Computed values

With r2SCAN+rVV10, we obtain for KNdGeS4 (space group P2_1, #4) (at 600 K) a median speed (heat carriers along the worst direction) of 1.2 km/s and a median lifetime (heat carriers along the worst direction) of 4.7 ps.
Calculations on monoclinic InSe (space group C2/m) (at 600 K) with r2SCAN+rVV10 yield a median speed (heat carriers along the best direction) of 1.6 km/s and a median lifetime (heat carriers along the best direction) of 9.9 ps.
Calculations on ZnSnGe2O6 (space group C2/c, #15) (at 300 K) with r²SCAN yield a median speed (heat carriers along the best direction) of 1.5 km/s and a median lifetime (heat carriers along the best direction) of 0.89 ps.
Calculations on Ba3Sc2H2O5 (space group I4/mmm) (at 600 K) with r²SCAN yield a median speed (heat carriers along the best direction) of 2.6 km/s and a median lifetime (heat carriers along the best direction) of 7.7 ps.